Mo(C2H6O7P2)(H2O)4⁺ (aq), octahedral, quartet, ligand bound by 2 phosphoryl O, protonated at alcohol O and phosphoryl O ×2; ligand, in any protonation state: 1-hydroxyethane-1,1-diphosphonate by ωB97M-V/SMD//B3LYP-D4 with no outer waters -> lowest Wiberg bond order from Mo to the ligand's phosphoryl O 0.46, max WBI(Mo–O_phosphoryl) to the ligand 0.48, lowest Mo–OH2 Wiberg bond index 0.33, highest WBI among the Mo–H2O bonds 0.37